compound	symmetry	method	unscreened Drude plasma frequency ħω_p [eV]	smallest eigenvalue of the unscreened plasma frequency tensor [eV]	lowest plasmon excitation energy [eV]	plasmonic FOM (−Re ε/Im ε) at 633 nm	solar-weighted absorptance of an optically thick sample [%]	fraction of daylight transmitted by a 10-nm-thick film [%]
V4ZnC3	P63/mmc, no. 194	DFT (r2SCAN)	1.83	1.29	12.94	0.10	41	20